La$_{8}$As$_{3}$Te$_{4}$S (space group R$\bar{3}$m, #166)
functional: r2SCAN+rVV10
plasma frequency ω$_{p}$: 2.92 eV
RMS Fermi velocity: 4.89 ×10⁵ m/s
electrical resistivity times electron MFP: 30.1 ×10⁻¹⁶ Ω m²
smallest principal plasma frequency: 2.42 eV
Drude plasma energy (maximum over directions): 3.14 eV
ρ$_{0λ}$ along the best axis: 26.7 ×10⁻¹⁶ Ω m²